B substituting for C in HfZrCN in I-4m2 (1 in 8) was studied in r2SCAN+SOC, where its density of states within about 0.4 eV of the Fermi level equals 0.232 states/eV per atom.

Within rVV10, Zn_{Ni} in NbNiTe₅ in P2₁/m, No. 11 (1/4 substitution) is found to have a density of states within about 0.4 eV of the Fermi level of 0.398 states/eV per atom.